CaSrBa2(11-20) surface (space group R3m), film 8.3 angstroms in thickness by HSE -> calculated E_gap 0.00 eV
Cd3MgTe4 (space group I-42m) by GGA-PBEsol -> calculated largest energy gap near the Fermi level 1.074 eV, calculated HOMO-LUMO gap 1.074 eV